{"formula": "baddeleyite (ZrO2)", "case": "V_O–Cl_O, charge -2, spin 1/2, on the O site with 4 Zr at a mean 2.21 Å and the O site with 3 Zr at a mean 2.09 Å, about C1 symmetry, nucleus: Zr with 5 O at 2.13 to 2.45 Å and 1 Cl at 2.41 Å, 3.19 Å from the atom with the most spin", "xc": "DD-PBE0 on HSE06 geometries", "remark": "not checked against measurements", "quadrupolar coupling constant of ⁹¹Zr [MHz]": 17.9}